{"compound": "tin bismuth indium selenide (Sn2Bi3InSe8)", "space_group": "C2/m", "method": "r²SCAN", "formation enthalpy [eV atom⁻¹]": -0.5}
{"compound": "PdPtAg7", "space_group": "P-6", "method": "DFT-LDA", "remark": "doubtful: it includes the strain energy of another functional's geometry", "formation enthalpy [eV atom⁻¹]": 0.1}
{"compound": "TiNbRh6In4 intermetallic", "space_group": "I4/mmm", "method": "HSE", "formation enthalpy [eV atom⁻¹]": -0.7}
{"compound": "V2W6CN7", "space_group": "P3m1", "method": "r²SCAN", "formation enthalpy [eV atom⁻¹]": -0.5}
{"compound": "Zr3Ti2NbNi9 intermetallic", "space_group": "Cm", "method": "r²SCAN", "formation enthalpy [eV atom⁻¹]": -0.2}
{"compound": "Ca3ScNBiSb", "space_group": "C2/c", "method": "PET-OMat-S (machine-learned potential)", "formation enthalpy [eV atom⁻¹]": -1.1}
{"compound": "Hf2Co2Au intermetallic", "space_group": "P4/mbm", "method": "PET-OMat-S (machine-learned potential)", "formation enthalpy [eV atom⁻¹]": -0.5}
{"compound": "Au4ZnCdSi2Se8", "space_group": "Pm", "method": "GGA-PBEsol", "formation enthalpy [eV atom⁻¹]": -0.2}
{"compound": "Cu4CrFeSi2Se8", "space_group": "Amm2", "method": "GGA-PBEsol", "formation enthalpy [eV atom⁻¹]": -0.2}
{"compound": "Cs2SiH6", "space_group": "Fm-3m", "method": "PET-MAD-S 1.6 (machine-learned potential)", "formation enthalpy [eV atom⁻¹]": -0.2}
{"compound": "hafnium molybdenum nitride (HfMo2N3)", "space_group": "P6322", "method": "r²SCAN", "formation enthalpy [eV atom⁻¹]": -0.9}
{"compound": "Sc4Ge2O", "space_group": "I4/mmm", "method": "DFT-LDA", "remark": "doubtful: it includes the strain energy of another functional's geometry", "formation enthalpy [eV atom⁻¹]": -1.6}
{"compound": "IrCuZnGa intermetallic", "space_group": "I-4m2", "method": "vdW-DF-C09", "remark": "doubtful: it includes the strain energy of another functional's geometry", "formation enthalpy [eV atom⁻¹]": -0.2}
{"compound": "platinum cobalt germanide (PtCoGe)", "space_group": "P3m1", "method": "r²SCAN", "remark": "doubtful: it relaxed to a cell whose proportions differ from the given one's by over 8%", "formation enthalpy [eV atom⁻¹]": -0.1}
{"compound": "lanthanum palladium platinum silicide (La2Pd5PtSi)", "space_group": "Cm", "method": "SevenNet-l3i5 (machine-learned potential)", "formation enthalpy [eV atom⁻¹]": -1.0}
{"compound": "Pb4Si4Ge3C5", "space_group": "Imm2", "method": "GGA-PBEsol", "formation enthalpy [eV atom⁻¹]": 0.6}
{"compound": "YCu4Ga6", "space_group": "P-6m2", "method": "HSE", "formation enthalpy [eV atom⁻¹]": -0.3}
{"compound": "Sc2NiCu6 intermetallic", "space_group": "C2/m", "method": "MACE-MPA-0 (machine-learned potential)", "formation enthalpy [eV atom⁻¹]": -0.2}
{"compound": "NbMo2Se6", "space_group": "Cm", "method": "OFR2", "remark": "doubtful: it includes the strain energy of another functional's geometry", "formation enthalpy [eV atom⁻¹]": -0.8}
{"compound": "Hf4Ir4Co2Ni2Al3Ga", "space_group": "Fmm2", "method": "r²SCAN", "remark": "doubtful: it includes the strain energy of another functional's geometry", "formation enthalpy [eV atom⁻¹]": -0.9}
{"compound": "CdCN2", "space_group": "R-3m", "method": "GGA-PBEsol", "formation enthalpy [eV atom⁻¹]": 0.1}
{"compound": "PtTa2S6", "space_group": "C2/m", "method": "HSE06+D3(BJ)", "remark": "doubtful: it includes the strain energy of another functional's geometry", "formation enthalpy [eV atom⁻¹]": -1.1}
{"compound": "Zn3CdSi4As8", "space_group": "C2", "method": "r²SCAN", "formation enthalpy [eV atom⁻¹]": -0.3}
{"compound": "PtCu2Al intermetallic", "space_group": "F-43m", "method": "r²SCAN", "formation enthalpy [eV atom⁻¹]": -0.5}